At the optB88-vdW//rev-vdW-DF2 level, CH2C(C)C(C)CHCHC* → CH2C(C)CCHCHC* + C* on Ru(0001) (remark: not checked against measurements) shows a reaction energy (each species adsorbed separately) of 0.39 eV.

At the rev-vdW-DF2 level, ligand loss from Mo((CH3)3CN)2* to give Mo((CH3)3CN)* and (CH3)3CN* on Mo(111) (remark: this method puts whole depositions too far uphill) shows a reaction energy (each species adsorbed separately) of 0.70 eV.